{"formula": "Ge₉C", "sg": "Cm, #8", "case": "neutral germanium-site vacancy (site 4 of 5), 30-atom cell", "xc": "LDA", "mean density of states in a window of roughly ±0.4 eV centred on E_F [states/eV per atom]": 0.238}
{"formula": "Al₇Rh₈Sb", "sg": "I4/mmm, #139", "case": "close pair", "xc": "HSE", "mean density of states in a window of roughly ±0.4 eV centred on E_F [states/eV per atom]": 0.245}
{"formula": "RhMoTaTi", "sg": "F4̄3m, #216", "case": "iron dopant on a molybdenum site, 1 in 8", "xc": "TASK", "mean density of states in a window of roughly ±0.4 eV centred on E_F [states/eV per atom]": 0.498, "spin polarisation near the Fermi level [%]": 3.89}
{"formula": "MoNi2Cu", "sg": "P4/mmm", "case": "Zn substituting for Ni, 1 in 16", "xc": "HISS", "mean density of states in a window of roughly ±0.4 eV centred on E_F [states/eV per atom]": 0.431}
{"formula": "Cu₃Ir", "sg": "P6₃/mmc, #194", "xc": "HSE", "mean density of states in a window of roughly ±0.4 eV centred on E_F [states/eV per atom]": 0.546}
{"formula": "HfYBa₂O₆", "sg": "Fm3̄m, #225", "case": "neutral oxygen-site vacancy, 40-atom cell", "xc": "vdW-DF2", "mean density of states in a window of roughly ±0.4 eV centred on E_F [states/eV per atom]": 0.634}
{"formula": "ordered Ba₀.₅Ca₀.₅", "sg": "R3̄m, #166", "xc": "SG4", "mean density of states in a window of roughly ±0.4 eV centred on E_F [states/eV per atom]": 1.502}
{"formula": "NiPt₂Fe", "sg": "P4/mmm, #123", "xc": "GGA-PBEsol", "mean density of states in a window of roughly ±0.4 eV centred on E_F [states/eV per atom]": 0.916, "spin polarisation near the Fermi level [%]": -54.02, "largest local spin magnetic moment μ_spin [μB]": 3.186}
{"formula": "CaRuRhC2", "sg": "I-4m2", "case": "Pd substituting for Ru, 1 in 5", "xc": "TPSS", "mean density of states in a window of roughly ±0.4 eV centred on E_F [states/eV per atom]": 0.306}
{"formula": "δ′-NbN", "sg": "P63/mmc", "case": "Re substituting for Nb, 1 in 18", "xc": "r²SCAN", "mean density of states in a window of roughly ±0.4 eV centred on E_F [states/eV per atom]": 0.156}
{"formula": "Au₂Nb", "sg": "P6/mmm, #191", "xc": "HISS", "mean density of states in a window of roughly ±0.4 eV centred on E_F [states/eV per atom]": 0.233}
{"formula": "Zr6RhSb2", "sg": "P31m", "case": "neutral Zr vacancy (13-fold site), 27-atom cell", "xc": "GGA-PBEsol", "mean density of states in a window of roughly ±0.4 eV centred on E_F [states/eV per atom]": 0.942}
{"formula": "La₅BaSb₆", "sg": "C2/m, #12", "xc": "HSE03", "mean density of states in a window of roughly ±0.4 eV centred on E_F [states/eV per atom]": 0.434}
{"formula": "HfNb2Mo8", "sg": "C2/m", "case": "Pb substituting for Nb, 16.7% Pb", "xc": "r2SCAN+SOC", "mean density of states in a window of roughly ±0.4 eV centred on E_F [states/eV per atom]": 0.588}
{"formula": "PuNi5", "sg": "P6/mmm", "xc": "LDA", "mean density of states in a window of roughly ±0.4 eV centred on E_F [states/eV per atom]": 1.934, "spin polarisation near the Fermi level [%]": 68.18, "largest local spin magnetic moment μ_spin [μB]": 4.318}
{"formula": "AlAg₃Ni", "sg": "Cm, #8", "xc": "MS-B86bl", "mean density of states in a window of roughly ±0.4 eV centred on E_F [states/eV per atom]": 0.695}
{"formula": "RhLa", "sg": "P2₁/m, #11", "xc": "LDA", "mean density of states in a window of roughly ±0.4 eV centred on E_F [states/eV per atom]": 0.514}
{"formula": "ordered Sn₀.₅Ge₀.₂Si₀.₃", "sg": "Imm2, #44", "case": "neutral germanium-site vacancy (site 2 of 2), 30-atom cell", "xc": "HSE", "mean density of states in a window of roughly ±0.4 eV centred on E_F [states/eV per atom]": 0.176}
{"formula": "TaCaBa₂O₆", "sg": "C2/m, #12", "xc": "optB88-vdW", "mean density of states in a window of roughly ±0.4 eV centred on E_F [states/eV per atom]": 0.793}
{"formula": "Al₃Rh₂Ir", "sg": "P4/mmm, #123", "xc": "optB88-vdW", "mean density of states in a window of roughly ±0.4 eV centred on E_F [states/eV per atom]": 0.311}
{"formula": "Zr2C", "sg": "P-3m1", "xc": "MS-PBEl", "mean density of states in a window of roughly ±0.4 eV centred on E_F [states/eV per atom]": 0.765}
{"formula": "ordered Hf₀.₂₅Zr₀.₂₅Ti₀.₅Si₂", "sg": "Pm, #6", "case": "neutral silicon-site vacancy (site 8 of 8), 24-atom cell", "xc": "GGA-PBEsol", "mean density of states in a window of roughly ±0.4 eV centred on E_F [states/eV per atom]": 0.318}
{"formula": "ordered Ta₀.₅Nb₀.₅Ru", "sg": "P4/mmm, #123", "xc": "rVV10", "mean density of states in a window of roughly ±0.4 eV centred on E_F [states/eV per atom]": 1.074}
{"formula": "Ga₂PtMgSr", "sg": "C2, #5", "xc": "BEEF-vdW", "mean density of states in a window of roughly ±0.4 eV centred on E_F [states/eV per atom]": 0.517}
{"formula": "ZrMoAl6", "sg": "P4/mmm", "case": "neutral O interstitial, 32-atom cell", "xc": "HSE", "mean density of states in a window of roughly ±0.4 eV centred on E_F [states/eV per atom]": 0.198}
{"formula": "Al₈Cu₄Yb", "sg": "Immm, #71", "case": "neutral copper-on-aluminum antisite defect (10-fold site), 26-atom cell", "xc": "r²SCAN", "remark": "doubtful", "mean density of states in a window of roughly ±0.4 eV centred on E_F [states/eV per atom]": 0.677}
{"formula": "Al₁₁Ti₅", "sg": "P4mm, #99", "case": "lead dopant on an aluminum site (site 7 of 7), 1 in 22", "xc": "GGA-PBEsol", "mean density of states in a window of roughly ±0.4 eV centred on E_F [states/eV per atom]": 0.485}
{"formula": "SrPd4Bi2", "sg": "I4/mcm", "xc": "mTASK", "mean density of states in a window of roughly ±0.4 eV centred on E_F [states/eV per atom]": 0.452}
{"formula": "PdLa₄PS₂", "sg": "P2/m, #10", "xc": "r²SCAN", "mean density of states in a window of roughly ±0.4 eV centred on E_F [states/eV per atom]": 0.625, "G_VRH [GPa]": 32.28, "modulus of elasticity (Hill average) [GPa]": 84.62, "Poisson's ratio (Voigt–Reuss–Hill average)": 0.311, "v_L (polycrystal) [km/s]": 4.482, "transverse acoustic velocity v_T in polycrystalline form [km/s]": 2.348}
{"formula": "W2RhCo", "sg": "I4/mmm", "case": "Ni substituting for Rh, 1 in 8", "xc": "r²SCAN", "mean density of states in a window of roughly ±0.4 eV centred on E_F [states/eV per atom]": 0.572}
{"formula": "Mo₃V₈Ti", "sg": "P3m1, #156", "case": "tungsten dopant on a molybdenum site (next to 3 Mo, 1 Ti and 12 V), 1 in 9", "xc": "GGA-PBEsol", "mean density of states in a window of roughly ±0.4 eV centred on E_F [states/eV per atom]": 0.804}
{"formula": "Sc4Sb3Se", "sg": "Pmm2", "case": "neutral Sc-on-Sb antisite (site 1 of 3), 32-atom cell", "xc": "GGA-PBEsol", "mean density of states in a window of roughly ±0.4 eV centred on E_F [states/eV per atom]": 0.639}